DFT results

compound	functional	remark	result
Fe3Mg on amorphous HfSiO4	DFT-r2SCAN	a learned potential made the glass	Φm of the separated electrode 3.368 eV; unrelaxed work of adhesion 1.446 J/m2
Al2O3/crystalline NbW interface, with 2 O/nm² at the interface	DFT-r2SCAN	a learned potential made the glass	Φm of the separated electrode 4.734 eV; unrelaxed work of adhesion 2.192 J/m2
ZrO2/largely disordered Ca3Cr interface, with 7 O/nm² at the interface	DFT-r2SCAN	a learned potential made the glass	Φm of the separated electrode 2.961 eV
CoW on amorphous HfO2	DFT-r2SCAN	a learned potential made the glass	Φm of the separated electrode 4.445 eV; unrelaxed work of adhesion 2.735 J/m2
ZrO2/Zr3Rh interface	DFT-r2SCAN	a learned potential made the glass	Φm of the separated electrode 3.424 eV; unrelaxed work of adhesion 3.764 J/m2
Al2O3/crystalline ScWN2 interface, with 2 O/nm² at the interface	DFT-r2SCAN	a learned potential made the glass	Φm of the separated electrode 4.554 eV; unrelaxed work of adhesion 3.567 J/m2
Os3Sb on amorphous HfO2	DFT-r2SCAN	a learned potential made the glass	Φm of the separated electrode 4.518 eV; unrelaxed work of adhesion 0.228 J/m2
Al2O3/crystalline Hf3Mo interface, with 7 O/nm² at the interface	DFT-r2SCAN	a learned potential made the glass	Φm of the separated electrode 3.987 eV; unrelaxed work of adhesion 3.197 J/m2